{"formula": "amorphous In-Ga-Zn oxide (In:Ga:Zn = 2:3:1)", "case": "O atom (bonded to 2 In, 1 Ga and 1 Zn at 2.02 to 2.37 Å), defect-free, quenched sample 6", "xc": "HSE06 on r2SCAN geometries", "remark": "such values missed their lab check; a learned potential made the glass", "¹⁷O QCC (C_Q) [MHz]": -0.48}
{"formula": "ordered In0.125Al0.875N", "sg": "Cm", "case": "vanadium on the indium site, atomically ordered alloy", "xc": "HSE06 hybrid DFT", "remark": "less sure for a partly filled d or f shell; the host's gap may be too narrow; this method missed its lab check", "(2+/+) defect level above the top of the valence band [eV]": 1.32, "(2+/+) defect level below the bottom of the conduction band [eV]": 3.22, "(+/0) defect level above the top of the valence band [eV]": 2.31, "(+/0) defect level below the bottom of the conduction band [eV]": 2.23}
{"formula": "alpha-aluminum(III) oxide", "case": "vacancy–yttrium defect pair (V_Al–Y_Al), charge 0, spin 1/2, about C1 symmetry, nucleus: Y with 7 O at 2.09 to 2.83 Å, part of the defect, 7.11 Å from the atom with the most spin", "xc": "DD-PBE0 on HSE06 geometries", "remark": "a lower, rearranged state exists", "spin density integrated over the atom's Voronoi cell [electrons]": 0.000}
{"formula": "elementary step Al(CH3)2Cl* → Al(CH3)2* + Cl* at the Al/Ru-terminated (110) surface of RuAl", "xc": "RPBE//rev-vdW-DF2", "remark": "this method puts whole depositions too far uphill", "ΔE_rxn (species adsorbed separately) [eV]": -0.02}
{"formula": "rutile SnO2", "sg": "P42/mnm", "case": "Rh on Sn's site, net spin 1 μB at charge 0 and 0 μB at charge -1", "xc": "HSE06 hybrid DFT", "remark": "such values missed their lab check", "spectral width of the emission at T = 0 K (h⁺ capture, initial q = -1) [eV]": 0.50}
{"formula": "a 5-atom Rh cluster on bare hexagonal La2O3(0001)", "case": "lowest form found, unreacted with the surface", "xc": "DFT (PBEsol)", "remark": "the same calculation in r2SCAN+rVV10 missed its lab check", "cluster binding energy per atom vs. separated adatoms on the surface (positive = bound) [eV]": 1.46, "binding energy of one atom to the rest of the adsorbed cluster, relative to an isolated adatom (positive if bound) [eV]": 2.32, "E/atom above the bulk metal [eV]": 2.11, "binding energy per atom relative to free atoms (positive = bound) [eV]": 4.57, "energy to split into supported clusters of 3 and 2 atoms [eV]": 3.81}
{"formula": "magnesium monoxide (MgO)", "case": "argon diffusing interstitially, path: the lowest for long-range travel, charge 0", "xc": "HSE06 hybrid DFT", "remark": "a rival form or path lies close; not checked against measurements", "lowest principal value of the elastic dipole difference, saddle point minus orientation-averaged ground state (positive = expansive) [eV]": -22.2, "intermediate principal component of the activation elastic dipole, saddle point minus orientation-averaged ground state (positive if it expands the crystal) [eV]": 9.1, "largest eigenvalue of ΔPij = Pij(saddle) − ⟨Pij(ground state)⟩ averaged over orientations (positive for lattice expansion) [eV]": 17.1}
{"formula": "1st intermediate of aq. Si-O cleavage by HF (Si(OH)F2-OSiH3, cluster model for SiO2)", "case": "6 further explicit waters, etchant at 1 mol/L, associative path; at this point: adduct", "xc": "ωB97M-V/SMD//B3LYP-D4", "bond order (Wiberg) of the Si–O linkage to the departing fragment": 0.66, "IAO partial charge of the central Si [e]": 2.00, "IAO charge on the leaving O [e]": -1.01}
{"formula": "amorphous InZnO_x (In/Zn = 5/1)", "case": "O atom (bonded to 4 In; 2.96 Å from the defect) at interstitial H (charge -1; as H on metal; nearest metals In at 1.9 Å, In at 2.0 Å, In at 2.9 Å, In at 3.1 Å and In at 3.3 Å)", "xc": "HSE06 on r2SCAN geometries", "remark": "such values missed their lab check; a learned potential made the glass; usually not the lowest form at this charge; includes a lasting rearrangement of the glass; the sign means little, as η is near 1", "¹⁷O QCC (C_Q) [MHz]": 1.53}
{"formula": "LiF(100)", "case": "ligand transfer F* + AlCl3 → Cl* + AlFCl2, which hands Cl to a top Li atom (originally bonded to 5 F), 1.18 nm² cell", "xc": "RPBE//r2SCAN+rVV10", "remark": "r2SCAN+rVV10 missed its lab check on barriers; a higher saddle may lie on the way; a lower path may exist", "barrier height measured from the adsorbed state [eV]": 1.02, "energy of the transition state relative to the isolated reactants [eV]": 0.08, "reverse activation barrier relative to the adsorbed products [eV]": 0.65, "overall barrier including desorption (largest rise from any state to a later one) [eV]": 1.17}
{"formula": "lone W adatom on two epitaxial Ta monolayers strained to the in-plane lattice of the underlying Mo(110)", "xc": "DFT (PBEsol)", "remark": "not checked against measurements; the added element's arrangement is assumed", "lowest hopping diffusion barrier [eV]": 0.628}
{"formula": "gaseous AlHI2", "case": "name: hydridodiiodoaluminium", "xc": "binary-encounter-Bethe (BEB) theory on G0W0 levels//ωB97X-D3(BJ)", "remark": "not checked against measurements", "electron ionization (EI) cross-section peak energy [eV]": 52}
{"formula": "amorphous GaZnO_x (Ga/Zn = 5/1)", "case": "Ga atom (bonded to 4 O; 3.81 Å from the defect) at an O vacancy with one H 2.0 Å away (charge -1; as H on metal; the missing O was bonded to 3 Ga; the metals nearest to the vacant site are Ga at 1.2 Å, Ga at 1.5 Å, Ga at 2.9 Å, Ga at 3.3 Å and Ga at 3.5 Å)", "xc": "r2SCAN meta-GGA", "remark": "not checked against measurements; a learned potential made the glass; metals trap two of the electrons; includes a lasting rearrangement of the glass; without the cell's charged background, about 0.2 eV higher per unit of positive charge; with the core hole its sign may differ", "initial-state ΔBE(Ga 1s) vs. the Ga mean in the defect-free film [eV]": -0.08, "initial-state contribution to the Ga 1s binding energy shift, referenced to the same atom with no defect present [eV]": -0.43}
{"formula": "Al2SbAs", "sg": "P-4m2", "case": "Ge on Sb's site, an ordered alloy, with the pure elements as reservoirs", "xc": "HSE06 hybrid DFT", "remark": "not checked against measurements", "midgap formation energy [eV]": 0.85, "most stable charge state with the Fermi level at midgap [e]": -1, "E_form at the VBM (q = -1) [eV]": 1.52}
{"formula": "wurtzite AlN", "sg": "P63mc", "case": "Ca on Al's site next to interstitial H, charge -1, spin 1/2, about Cs symmetry", "xc": "HSE06 hybrid DFT", "remark": "this charge is never the stable one", "total spin population on the Al atoms [electrons]": 0.07, "total spin population on the Ca atoms [electrons]": 0.00, "total spin population on the H atoms [electrons]": 0.51, "total spin population on the N atoms [electrons]": 0.43}
{"formula": "Ta solute at the Σ9 (114)[1-10] STGB in bcc W", "case": "replacing W, 2.35 solute atoms per nm²", "xc": "PBEsol + Landauer transport", "remark": "the same calculation in r2SCAN missed its lab check on pure metals' clean boundaries; may not be converged", "excess specific resistance relative to the clean boundary [fΩ m²]": -0.050, "RA product [fΩ m²]": 1.17, "average probability of electron reflection [%]": 52.7, "areal Landauer conductance [×10¹⁵ S/m²]": 0.4496}